Calculations on InTa3B8 (space group P6/mmm) with HSE06 yield an electronic DOS in a window of about ±0.4 eV centered on the Fermi energy of 0.231 states/eV per atom.
With r2SCAN, we obtain for ordered Cd0.5Zn0.5In2O4 (space group F-43m) a mean atomic volume of 13.3 Å³ per atom.
Calculations on Y2Ga2AlN5 (space group R3m) with r2SCAN+D3(BJ) yield a formation energy of -1.06 eV/atom.
Calculations on TaNb2Si2C5 (space group P3m1) with PBEsol (remark: without LO-TO splitting) yield a highest optical phonon frequency at Γ of 792 cm-1.
With r2SCAN+D3(BJ)-ATM, we obtain for Na2ThCl6 (space group P-31m) a static dielectric constant ε0 of 4.8.
With vdW-DF3-opt1, we obtain for Al2NP (space group P3m1) (remark: without LO-TO splitting) a highest optical phonon frequency at Γ of 639 cm-1.
With r2SCAN+rVV10, we obtain for MnIrPtAl (space group F-43m) a magnetization M of 1.24 Bohr magnetons per atom.
Calculations on ordered Ga0.25Al0.75N (space group P-43m) (+0.75% equibiaxial strain in (111)) with r2SCAN-L yield an elastic strain energy of 1.627 meV atom⁻¹ and an average in-plane normal stress (+ tensile, − compressive) of 3.639 GPa.